First-principles data

crystal, system, theory, remark, ΔEsw (switching barrier) [meV per formula unit]
wurtzite AlN co-doped with Sr (4.17% of cation sites) and Zr (4.17% of cation sites), "stress-free, one quasi-random Al44Sr2Zr2N48 cell, lowest unconstrained path found for polarization reversal in 48 formula units", LDA, not checked against measurements, 78.4
FE o-phase HfO2 (Pca2_1) containing clusters of adjacent substitutional La atoms (12.5% of cations) and compensating O vacancies (3.12% of O sites), "stress-free, Hf28La4O62 cell, lowest unconstrained path found for polarization reversal in 32 formula units", LDA, not checked against measurements; the polar phase is strongly distorted, 1.7
wurtzite Al0.67Sc0.33N with Y on 16.7% of the cation sites, "(0001) film at -3% biaxial strain, one quasi-random Al24Sc16Y8N48 cell, lowest unconstrained path found for polarization reversal in 48 formula units", PBEsol, not checked against measurements, 54.8
"Hf0.5Zr0.5O2:Tm (Pca2₁, 6.25% cation-site substitution, 1.56% of O sites vacant for charge balance)", "stress-free, one quasi-random Hf15Zr15Tm2O63 cell, lowest unconstrained path found for polarization reversal in 32 formula units", PBEsol, not checked against measurements, 38.4